{"formula": "Sr3Pb3N2Bi2", "sg": "P-6m2", "case": "1 + 1 superlattice", "xc": "DFT-r2SCAN", "volume [Å³/atom]": 28}
{"formula": "intermetallic Sc3Ru2Co", "sg": "Cmmm", "xc": "DFT-r2SCAN", "volume [Å³/atom]": 16}
{"formula": "CuLiLa2Sr2S2Te4", "sg": "C2/m", "case": "(2,2) superlattice", "xc": "DFT-PBEsol", "hole mass (harmonic mean over directions) [m_e]": 0.480}
{"formula": "PbBa8GeP2", "sg": "P4/mmm", "case": "(2,2) superlattice", "xc": "DFT-HSE06", "density of states within about 0.4 eV of the Fermi level [states/eV per atom]": 0.459}
{"formula": "GaAlTeSSe", "sg": "Pc", "case": "(2,2) superlattice", "xc": "DFT-PBEsol", "volume [Å³/atom]": 28}
{"formula": "BaSrNi2S6", "sg": "P-6m2", "case": "1 + 1 superlattice", "xc": "PBEsol+DMFT", "largest lasting moment of a d shell in the paramagnet [μB]": 0.020, "largest instantaneous moment of a d shell [μB]": 1.101}
{"formula": "Po2Bi2S", "case": "sheet, bilayer, parallel stacking, Po over Po", "xc": "HSE12", "electron affinity [eV]": 4.2}
{"formula": "Cs6TeSe5", "sg": "P31m", "xc": "DFT-r2SCAN", "mean electron effective mass [m_e]": 0.45}